Crystal  Symmetry  System  Functional  Remark  Result
ZrSn3S4Se4  C2/m  Cl substituting for S (next to 3 Sn), 1 in 8  r2SCAN+SOC  doubtful: it includes the strain energy of another functional's geometry  ΔE_sub -0.74 eV
CdSnZn2Te4  I-4  (100) surface, 13.0 Å film  HSE06  doubtful: the cells may differ in a second way, such as a distortion that only some of them made, so their differences needn't come from the stated change  mean nearest-neighbour distance 2.668 Å; height difference between the highest and lowest nuclei in the film 12.49 Å; shortest interatomic distance d_min 2.503 Å